At the r²SCAN level, silicon (Si) in Fd3̄m, no. 227 (constant hydrostatic P = −2 GPa, tension ∥ [100], other σij relaxed, σ and ε referenced to the state under P alone) shows a lateral strain ε_lat parallel to [010] at 15% axial extension of -2.4 %, a lateral strain ε_lat parallel to [010] at 17.5% axial extension of -2.6 %, a lateral strain ε_lat parallel to [010] at 20% axial extension of -2.7 %, a lateral strain ε_lat parallel to [010] at 22.5% axial extension of -2.8 %, a lateral strain ε_lat parallel to [010] at 25% axial extension of -3.0 % and a lateral strain ε_lat parallel to [010] at 27.5% axial extension of -3.4 %. At the r2SCAN+rVV10 level, one Ga atom on a free-standing octahedral (1T) SnS₂ monolayer missing one S atom from its upper face (remark: this method missed its lab check) shows an adsorption energy at the most stable site, relative to the isolated atom (positive = bound) of 3.30 eV, a transition-state energy for penetration relative to the free atom of -1.58 eV, a relative energy of the deepest site (zero: Ga atom in its bulk) of -0.27 eV, a saddle-point energy for Ga permeation through the sheet, relative to bulk Ga of 1.45 eV, an energy change from an adatom on the pristine sheet to the most stable site of -1.05 eV and a transition-state energy for passing through the sheet, relative to an adatom on the pristine sheet of 0.67 eV. According to HSE06 on r2SCAN geometries, a Ga atom (bonded to 4 O; to 5 O without the defect; 2.81 Å from the defect) at interstitial H (charge -1; as H on metal; nearest metals Ga at 1.5 Å, Zn at 2.7 Å, Ga at 2.8 Å, Ga at 3.0 Å and In at 3.0 Å) in reduced-density amorphous InGaZnO₄ (ρ = 5.24 g cm⁻³) (remark: such values missed their lab check; a learned potential made the glass; usually not the lowest form at this charge) has a C_Q (e²qQ/h) of ⁷¹Ga of 23.5 MHz. At the r²SCAN level, Ag diffusion via vacancies in nickel monoaluminide (NiAl) in Pm3̄m, no. 221 (substituting for Ni, as a complex with a vacant Ni site) (remark: not checked against measurements; an upper bound; activation energies built on it missed their lab check) shows a migration barrier in all three dimensions of 2.78 eV and a highest transition-state energy among the impurity hops, referenced to the ground-state impurity–vacancy complex of 2.10 eV. At the r2SCAN-D4//ωB97X-D3(BJ) level, gaseous Rh(C5Me5)(CO) (name: carbonyl(pentamethylcyclopentadienyl)rhodium) (remark: not checked against measurements; lacks the spin-orbit correction) shows an anion vertical detachment energy of 1.50 eV. According to rev-vdW-DF2, the reaction TiCp(NH)Cl2* → TiCpCl2* + NH* on N/Ti-terminated TiN(100) (remark: a lower path, on which other bonds change too, may exist; a much lower path may exist) has a d(Ti–N) at the transition state for the bond being cleaved of 2.44 Å, a ν_imag of the transition state (magnitude, slab frozen) of 255 cm^-1, a total net Bader charge of the adsorbed species in the TS geometry of -0.78 e and a ZPE correction to the forward barrier of 0.00 eV. At the HSE06 on r2SCAN geometries level, an In atom (bonded to 5 O at 2.08 to 2.18 Å) in In-Zn-O in the amorphous phase (In:Zn at. ratio 1:1) (defect-free quenched configuration #2) (remark: such values missed their lab check, which had only other elements; a learned potential made the glass; the sign means little, as η is near 1) shows a nuclear quadrupole interaction constant C_Q(¹¹⁵In) of 192 MHz. At the transition-state theory with Eckart tunneling on PW6B95-D3(BJ)//ωB97X-D3(BJ) level, BCl₃ + Si₂Cl₆ → BCl₂SiCl₃ + SiCl₄ (silylation, gas phase) (remark: not checked against measurements) shows a log10 of the high-pressure-limit rate constant (cm³ molecule⁻¹ s⁻¹) at 100 °C of -46.8, a log10 of the high-pressure-limit rate constant (cm³ molecule⁻¹ s⁻¹) at 200 °C of -40.2, a log10 of the high-pressure-limit rate constant (cm³ molecule⁻¹ s⁻¹) at 300 °C of -35.8 and a log10 of the high-pressure-limit rate constant (cm³ molecule⁻¹ s⁻¹) at 400 °C of -32.6. At the rev-vdW-DF2 on r2SCAN+rVV10 geometries level, one Re adatom on unsupported graphene with a four-atom hole (a C and its three first neighbours) whose 6 dangling bonds are each passivated by one H (remark: the same calculation in r2SCAN+rVV10 missed its lab check; a lower state that displaces an atom of the sheet isn't counted) shows an energy change from an adatom on the pristine sheet to the most stable site of -2.07 eV. At the ωB97M-V//PBE0-D3(BJ) level, the gas-phase reaction InH2(SiH3) → InH(SiH3) + H (remark: not checked against measurements) shows a BDE_298 of 297.0 kJ/mol, a Gibbs energy change on reaction at 298 K and 1 bar of 267 kJ/mol, a Gibbs energy change on reaction at 500 K and 1 bar of 246 kJ/mol and a Gibbs energy change on reaction at 700 K and 1 bar of 225 kJ/mol. At the HSE06 ΔSCF on r2SCAN+rVV10 geometries level, an O atom (in C4H10AlO; bonded to C and Al; accepting 3 H bonds from N) of the adsorbed product of the step N-H* + AlMe2(OiPr) → N-AlMe(OiPr)* + CH4 on NH₂/NH-terminated β-Si₃N₄(0001) with 6.0 NH₂ nm⁻² and 6.0 NH nm⁻² (adsorbed at an areal density of 0.67/nm²) (remark: its lab check passed, but had no case like this; the product may have lower forms) shows an EB(O 1s) (adsorbate-free surface E_vac = 0, calibrated to one experimental line) of 534.70 eV. According to B2GP-PLYP-D3(BJ)//ωB97X-D3(BJ), gaseous Zr(OEt)2 (name: diethoxozirconium) (remark: not checked against measurements) has an anion vertical detachment energy of 0.69 eV.